Relaxed structures from a DFT study of the etch step (*P)2(*PF)InF → the surface without it + InF(g) (InF leaving; once the site has reacted with 1 F2) on bare InP(110)

They can include metastable forms and reference structures, such as a clean host or a free molecule. Learned potentials proposed many of the starting structures, and made any amorphous part.

A slab (FIn29P30), relaxed in r2SCAN+rVV10 with the first 24 atoms held:
60
Lattice="12.4857 0 0 0 11.7716 0 0 0 25" pbc="T T F"
P 2.082 1.655 6
P 6.243 1.657 6.001
P 10.404 1.655 6
P 2.081 7.543 6.002
P 6.243 7.545 6.001
P 10.405 7.543 6.002
In 0 0.414 6.651
In 4.163 0.413 6.651
In 8.323 0.413 6.651
In 0 6.3 6.651
In 4.162 6.301 6.651
In 8.323 6.301 6.651
In 2.083 2.927 8.23
In 6.243 2.928 8.231
In 10.403 2.927 8.23
In 2.08 8.813 8.234
In 6.243 8.815 8.232
In 10.406 8.813 8.234
P 0 4.403 8.308
P 4.162 4.407 8.311
P 8.323 4.407 8.311
P 0 10.293 8.313
P 4.161 10.292 8.313
P 8.325 10.292 8.313
P 2.032 1.463 10.278
In 4.11 0.011 10.376
In 8.31 0.001 10.4
P 6.22 1.475 10.371
P 10.383 1.515 10.396
In 0.068 5.838 10.425
In 4.237 5.88 10.419
In 8.3 5.928 10.41
P 10.436 7.339 10.373
P 2.138 7.356 10.364
In 12.426 11.758 10.375
P 6.22 7.532 10.511
P 12.395 10.157 12.352
In 2.357 2.669 12.48
In 6.391 2.84 12.528
In 10.588 2.947 12.544
P 0.252 4.289 12.496
P 4.291 4.336 12.497
P 8.437 4.382 12.456
In 10.301 8.734 12.529
In 2.044 8.795 12.477
P 8.301 10.352 12.53
P 3.807 10.674 12.649
In 6.074 9.07 12.752
In 0.411 0.223 13.969
P 2.972 0.524 14.034
In 8.792 0.475 14.146
In 0.019 6.247 14.083
In 4.138 6.289 14.094
In 8.281 6.283 14.097
P 10.934 1.621 14.749
P 2.069 7.543 14.728
P 6.655 1.665 14.81
P 6.2 7.537 14.798
P 10.403 7.466 14.751
F 7.289 2.989 15.563
